DFT results

Compound & Symmetry & Method & Energy of formation [eV/atom] \\
\hline
Cs2Pt(CN)4 & Imma, #74 & r²SCAN & -0.28 \\
MgTiCuIn & P4mm, #99 & r²SCAN & -0.15 \\
K2Cr2TiS6 & C2/m, #12 & r²SCAN & -1.37 \\
HfPtAg & P4/nmm, #129 & r²SCAN & -0.72 \\
C14H10BrN3 & Cc & r2SCAN+rVV10 & 0.08 \\
Ti8VSi2 & C2/m, #12 & r²SCAN & -0.29 \\
RbAgHfS3 & P2_1/m, #11 & r²SCAN & -1.38 \\
Na5TcO6 & C2/m & r²SCAN & -1.74 \\
Tl2NiGeO6 & C2/m, #12 & r2SCAN+U & -1.23 \\
Na2UB2O7 & C2/c, #15 & r²SCAN & -2.76 \\
Nb2V3Mo3 & Immm, #71 & r²SCAN & -0.07 \\
C13H19Cl2NO & P-1, #2 & r2SCAN+rVV10 & -0.22 \\
MnAl2Sb2(PO4)6 & R-3 & r2SCAN+U & -2.47 \\
Y3Ni2Sn4 & C2/m, #12 & r²SCAN & -0.68 \\
C19H19NS & P2_1, #4 & r2SCAN+rVV10 & 0.02 \\
Zr5Ti4Ir4 & I4/m, #87 & r²SCAN & -0.70 \\
TmNi4In & F-43m, #216 & r²SCAN & -0.41 \\
Ni3FeSe8 & C2/m, #12 & r2SCAN+rVV10 & -0.31 \\
MgNiCuIn & F-43m, #216 & r²SCAN & -0.14 \\
Ca5Rh2 & C2/m, #12 & r²SCAN & -0.29 \\
LiMgPO4 & Pnma & r²SCAN & -2.77 \\
Mn5Fe3 & Cmmm, #65 & r²SCAN & 0.07 \\
W3Mn3B4 & Amm2, #38 & r²SCAN & -0.40 \\
Th2Zn17 & R-3m, #166 & r²SCAN & -0.26 \\